Calculated properties

hydroxylated monoclinic HfO2(-111) slab with a terminal OH density of 2.3 nm⁻² and a bridging OH density of 2.3 nm⁻², inhibitor layer of (dimethylamino)trimethylsilane (bound by SiMe3(NMe2) + H* → SiC3H9* + C2H7N), surface cell area 1.31 nm²; optB88-vdW//r2SCAN+rVV10 (remark: r2SCAN+rVV10 missed its lab check on layers' densities and losses); incremental reaction energy per molecule from 0 to 0.8 molecules per nm²: -1.05 eV
clean Mo(110) surface, inhibitor layer of pinacolborane (bound by HBpin → BC6H12O2* + ½ H2), surface cell area 1.54 nm²; r2SCAN+rVV10 (remark: this method missed its lab check on layers' densities and losses); incremental reaction energy per molecule from 0 to 0.7 molecules per nm²: -1.54 eV